SiGe:P (F-43m, N_P = 7.3×10²⁰ cm⁻³, 3.12% of Si sites), neutral dopants periodically arranged in the ordered alloy, cell fixed to the undoped r2SCAN one, site point group -43m by r2SCAN (remark: not checked against measurements) -> average P nearest-neighbor distance 2.417 Å, displacement of the P atom from its ideal lattice site 0.00 Å, average distance from the original host atom to its nearest neighbors before substitution 2.402 Å